Simulation summary

Within HISS, complex of one oxygen vacancy and 2 fluorine atoms near the a-HfO₂/a-In₂O₃ interface (1.0 Å into the amorphous HfO2 from interface 1) (remark: one site in one model; shallow levels aren't counted) is found to have a stable charge across the gap of amorphous In2O3 of 0.00 e.